Q: What does ωB97X-D3(BJ) give for gaseous CFBr2⁻ (singlet, anion of: dibromofluoromethyl radical)?
A: The harmonic wavenumber (mode 1 of 6 in ascending order) is 124 cm-1, the harmonic wavenumber (mode 2 of 6 in ascending order) is 214 cm-1, the harmonic wavenumber (mode 3 of 6 in ascending order) is 282 cm-1, the harmonic wavenumber (mode 4 of 6 in ascending order) is 489 cm-1, the harmonic wavenumber (mode 5 of 6 in ascending order) is 525 cm-1 and the harmonic wavenumber (mode 6 of 6 in ascending order) is 978 cm-1.

Task: estimate the PBEsol on HSE06 geometries result for a F–P defect pair (F_{O}–P_{Si}) in low quartz (silicon dioxide) (charge +1, spin 1/2, about C1 symmetry, nucleus: O with 1 P at 1.54 Å and 1 Si at 1.69 Å, 1.54 Å from the atom with the most spin) (remark: this charge is never the stable one).
Answer: isotropic ¹⁷O hyperfine coupling a -41.5 MHz, axial ¹⁷O hyperfine coupling b (A∥ = a + 2b) -19.3 MHz, quadrupole coupling eQVzz/h of ¹⁷O -6.42 MHz and net spin on the atom (in its Voronoi cell) 0.109 electrons

Q: What does r2SCAN + Landauer transport give for O at the asymmetric 35.4° grain boundary (1 -4 1)/(-11 -4 5) (Σ27) in fcc Cu (minimum-energy arrangement found, solute density 2.46 atoms nm⁻²) (remark: this method missed its lab check on pure metals' clean boundaries; the solute changed the boundary's structure)?
A: The specific resistance added to the clean boundary's is 0.326 fΩ m², the specific resistance is 0.493 fΩ m², the mean electron reflection probability is 35.8 % and the Landauer conductance per area is 0.7258 ×10¹⁵ S/m².

Task: estimate the r²SCAN result for polar orthorhombic Hf0.5Zr0.5O2 (space group 29) with cation-site Mg at 3.12% and compensating O vacancies on 1.56% of the O sublattice (one Zr16Hf15MgO63 quasi-random supercell as a single-domain (111) film, equibiaxial strain of +2%, Voigt axes set with 1 on the long axis and 3 on the polarization vector counted from the fluorite structure) (remark: not checked against measurements).
Answer: piezoelectric constant d33,f of a clamped film (along its normal) -0.37 pm/V

Q: What does r2SCAN+rVV10//rev-vdW-DF2 give for surface decomposition of NH2* to NH* + H* on the Al termination of Al3Ta(110) (remark: not checked against measurements)?
A: The reaction energy (each species adsorbed separately) is 0.40 eV.

Task: estimate the rev-vdW-DF2 result for iridium monosilicide (101) in Pnma (outer planes as cut: Ir2/Ir2/Si/Si at depths of 0.0/1.7/1.9/2.5 Å, axes: 5.6 × 3.3 × 6.3 Å) (remark: not checked against measurements).
Answer: surface energy (at mid-range chemical potentials) 4.26 J/m2, surface energy (Si-poor limit) 3.81 J/m2 and surface energy (Si-rich limit) 4.70 J/m2

Task: estimate the r2SCAN with semicore states result for a Zn atom (bonded to 4 O at 1.90 to 2.13 Å) in amorphous InGaZnO4 of low density (4.75 g/cm³) (defect-free, quenched sample 5) (remark: such values missed their lab check; a learned potential made the glass).
Answer: quadrupole coupling C_Q of ⁶⁷Zn 22.7 MHz

Q: What does r2SCAN+rVV10 give for the band of the Si-H stretch of SiH bonded to three Si (3 modes per cell) at the reacting site before the step SiH2Cl* → SiH* + HCl(g) (at two bonded surface atoms (Si-SiH2Cl and Si-H)) on otherwise H-passivated (110) surface of Si (cell covering 1.3 square nanometres)?
A: The mean length of the stretching bonds is 1.493 Å and the Cartesian force constant between the bond's two atoms (along the bond) is 15.9 eV/Å².

Q: What does HISS give for a C vacancy near the interface of SiO2 on 4H-SiC(11-20) (4H-SiC region, 5.3 Å from interface no. 2, 4 Si in the site's first coordination shell) (remark: one site in one model; the same calculation in HSE06 missed its lab check)?
A: The transition level above valence band of 4H-SiC (+2/+1) is 1.90 eV, the transition level above valence band of 4H-SiC (+1/0) is 1.96 eV and the transition level above valence band of 4H-SiC (0/-2) is 3.22 eV.

Task: estimate the r2SCAN+rVV10 result for wurtzite GaN with substitutional Be (8.33% of cations) and substitutional O (8.33% of anions) (stress-free, Ga44Be4N44O4 SQS supercell, one configuration).
Answer: effective coordination number of Ga 4.0, mean bond length of Ga 1.937 Å, effective coordination number of Be 3.4, mean bond length of Be 1.756 Å, effective coordination number of N 3.9 and mean bond length of N 1.916 Å

Q: What does transition-state theory on r2SCAN+rVV10 give for MoO2Cl2 adsorbed on a full inhibitor layer of butyltrihydroxysilane (bound by Si(nBu)(OH)3 + OH* → SiC4H11O3* + H2O; 3.6 per nm²) on amorphous Al2O3 with 7.2×10¹⁴ OH/cm² (cell footprint 1.11 nm²) (remark: not checked against measurements; one patch of a glass that a learned potential made; the slab has a lower form; with estimated vibrations)?
A: The Arrhenius activation energy of molecular desorption (400 °C) is 0.83 eV, the log10 of the prefactor of molecular desorption in s⁻¹ (400 °C) is 17.3, the log10 of the rate constant of molecular desorption in s⁻¹ (250 °C) is 9.3, the log10 of the rate constant of molecular desorption in s⁻¹ (400 °C) is 11.1 and the log10 of the rate constant of molecular desorption in s⁻¹ (550 °C) is 12.2.

Task: estimate the r²SCAN result for a Ga atom (bonded to 4 O; to 5 O without the defect; 2.37 Å from the defect) at an O vacancy (charge 0; the missing O was bonded to 3 In and 1 Ga; nearest metals In at 1.5 Å, In at 1.9 Å, Ga at 2.4 Å, In at 2.8 Å and Zn at 3.2 Å) in amorphous oxide with a metal composition of In:Ga:Zn = 2:1:1 (remark: not checked against measurements; a learned potential made the glass; includes a lasting rearrangement of the glass; with the core hole its sign may differ).
Answer: initial-state Ga 1s binding-energy shift (relative to its element's mean in the defect-free film) 0.43 eV and initial-state Ga 1s binding-energy shift (relative to the same atom without the defect) 0.23 eV

Task: estimate the rev-vdW-DF2 result for adsorbed Ti(HI)(NH)I3 on N/Ti-terminated TiN(100).
Answer: Ti-N bond length within the adsorbate 1.83 Å and N-H bond length within the adsorbate 1.02 Å

Task: estimate the HSE06-D3(BJ)//r2SCAN+rVV10 result for the reaction [C5H13O2Si]* + Hf(NEtMe)4 → NEtMe* + [C5H13O2Si]Hf(NEtMe)3* (Hf(NEtMe)4 = tetrakis(ethylmethylamido)hafnium) at a full inhibitor layer of trimethoxy(propyl)silane (bound by Si(nPr)(OMe)3 + H* → SiC5H13O2* + CH4O; 2.5 per nm²) on amorphous HfO2 with 6.7×10¹⁴ OH/cm² (cell footprint 1.19 nm²) (remark: not checked against measurements; from a constrained structure, not a true saddle; one patch of a glass that a learned potential made).
Answer: transition-state energy (relative to the separated reactants) 2.06 eV and activation barrier (from the adsorbed state) 2.86 eV

Q: What does CCSD(T)//ωB97X-D3(BJ) give for the gas-phase dissociation SiMe(OSiH3) → SiMe + SiH3O (remark: not checked against measurements)?
A: The bond dissociation energy at 0 K is 5.45 eV.

Q: What does optB88-vdW//rev-vdW-DF2 give for the Langmuir–Hinshelwood step cyclo[C(CHCH3)CHCHCHCH](a) + O(a) → cyclo[C(CHCH2)CHCHCHCH](a) + OH(a) over Mo(110) (remark: not checked against measurements)?
A: The reaction energy (each species adsorbed separately) is 0.38 eV.

Q: What does GGA-PBEsol give for tungsten solute on a ruthenium site at an edge ⟨a⟩ dislocation on the basal plane of ruthenium metal in P63/mmc (b = 1/3⟨11-20⟩, line direction ⟨1-100⟩, slip plane (0001), one defect per 9.3 Å of dislocation line) (remark: the same calculation in r2SCAN missed its lab check in other metals)?
A: The binding energy to the dislocation (positive if they attract) is 0.42 eV.

Q: What does transition-state theory on rev-vdW-DF2//r2SCAN+rVV10 give for the etch step (*N)2SiF2 + H2(g) → (*N)SiHF2 + *NH (H2 breaking the Si-N back bond; once the site has reacted with 1 HF; the site also has a dative bond to *NH2) on β-Si3N4(0001) terminated with 6.0 NH2/nm² and 6.0 NH/nm² (simulation cell with a 1.50 nm² cross-section parallel to the surface) (remark: r2SCAN+rVV10 missed its lab check on barriers)?
A: The log10 of the rate of crossing the barrier in s⁻¹ (from the gas at 1 Torr, per free site, 25 °C) is -25.2, the log10 of the rate of crossing the barrier in s⁻¹ (from the gas at 1 Torr, per free site, 250 °C) is -12.9 and the log10 of the rate of crossing the barrier in s⁻¹ (from the gas at 1 Torr, per free site, 600 °C) is -6.4.

Task: estimate the LAK on r2SCAN geometries result for a Ga atom (neighbours O at 1.84, 1.85 and 1.87 Å; nearest metal Ga at 2.73 Å; 1.8 Å from the defect) with the most spin in its sphere at an O vacancy holding one H (charge 0; as H on metal; the missing O was bonded to 3 Ga; nearest metals Ga at 1.7 Å, Ga at 1.8 Å, Ga at 1.9 Å, Ga at 3.3 Å and Ga at 3.3 Å) in am-Ga2O3 (remark: not checked against measurements; a learned potential made the glass; the isotropic part lacks core polarization; this form is never the stable one in HSE06).
Answer: isotropic ⁶⁹Ga hyperfine coupling 2960 MHz, principal ⁶⁹Ga hyperfine value (smallest in size) 2876 MHz, principal ⁶⁹Ga hyperfine value (middle in size) 2878 MHz and principal ⁶⁹Ga hyperfine value (largest in size) 3126 MHz

Q: What does HSE06 ΔSCF on r2SCAN+rVV10 geometries give for a C atom (in C7H7O; bonded to 2 H, O and C) of reacted benzaldehyde (turned into C7H7O (with H from the slab, on Si)) on Si0.5Ge0.5(100)-2×1 with 1 ML of H (one on every dimer atom) (adsorbate coverage of 0.82 per nm²) (remark: not checked against measurements; one random arrangement of the alloy; other products may be lower)?
A: The core-level C 1s binding-energy shift (relative to C bonded to H, O and C in gaseous benzaldehyde) is -2.10 eV.

Q: What does r2SCAN+rVV10 give for Ga-doped layered hexagonal Al0.75Sc0.25N (25% of cation sites, layers held flat) (stress-free, Al24Sc12Ga12N48 SQS supercell, one configuration)?
A: The volume per cation site is 21.81 Å³ and the c/a ratio is 1.279.

Task: estimate the r²SCAN result for an O vacancy near the interface of m-HfO2(001) on a-SiO2 (3.5 Å deep in the a-SiO2 layer measured from interface 2, bonded to 2 Si) (remark: one site in one model; includes a wider rearrangement of the stack; the same calculation in HSE06 missed its lab check).
Answer: effective correlation energy U (charge +1) -1.53 eV

Q: What does r2SCAN+rVV10 give for AlN (wurtzite), Zr content 6.25% of cation sites, compensating cation vacancies 2.08% of cation sites (zero stress, single Al44Zr3N48 SQS, lowest-energy unconstrained switching path found, 48 f.u. reversed) (remark: not checked against measurements)?
A: The switching barrier is 79.6 meV per formula unit.

Q: What does transition-state theory on r2SCAN+rVV10 give for one Xe atom in amorphous SiOCN with 11 at.% H (Si40O40N18C10H14 model) (in the ring of 9 Si, 6 N and 3 O atoms forming one cell's bottleneck, centered 1.75 Å from the closest atom of the undeformed glass, with a closest contact of 2.48 Å between Xe and H) (remark: not checked against measurements; the glass is a bond-switching model; may hold only below about 10^4 Pa; uncertain by an order of magnitude or more; a real film may be far more permeable)?
A: The log10 of the permeability in mol/(m s Pa) (that cell's, dilute gas, 25 °C) is -55.5.